Calculations on a neutral Cl-on-Pt antisite in Cs2PtCl3F3 (space group Fmm2) (36-atom cell) with PBE0 (remark: doubtful: the cell's symmetry or starting geometry may have kept it from a lower structure) yield a theoretical width of the largest electronic gap close to EF of 1.847 eV, a theoretical energy gap between occupied and unoccupied states of 1.847 eV and a max. atomic spin moment ms of 0.320 μB.
With HSE06, we obtain for hexagonal HAl5O8 (space group P63mc, hexagonal) a theoretical width of the largest electronic gap close to EF of 6.971 eV and a theoretical energy gap between occupied and unoccupied states of 6.971 eV.
With LDA, we obtain for Be_{B} in zinc-blende boron phosphide (space group F-43m, cubic) (1 out of 27) a theoretical width of the largest electronic gap close to EF of 1.103 eV and a theoretical energy gap between occupied and unoccupied states of 0.000 eV. Experimentally, undoped BP (zinc blende, F-43m) has a band gap of 2.0 eV.
Calculations on Si2SnGeO8 (space group Cmm2) with LAK yield a theoretical width of the largest electronic gap close to EF of 3.649 eV and a theoretical energy gap between occupied and unoccupied states of 3.649 eV.